DFT results

Q: What does r²SCAN give for the (10-11) surface of hcp Hf (P63/mmc)?
A: The work function is 3.9 eV.
As measured, Hf (P63/mmc) has a work function of 3.53 eV (Richardson plot, bulk metal, thermionic emission).

Q: What does r²SCAN give for the (110) face of tetragonal WSi$_2$?
A: The work function is 4.2 eV.
In experiments on WSi2 (I4/mmm), the work function is 4.7 eV (300 K).